First-principles data

At the DFT-PBE level, AgCuAl2 [P-6m2] (-1% biaxial strain in the (0001) plane) shows an average volume per atom of 15.3 Å^3/atom.
According to PBE+D3(BJ), In4O3 [P2_1/m] has an average volume per atom of 17.2 Å^3/atom.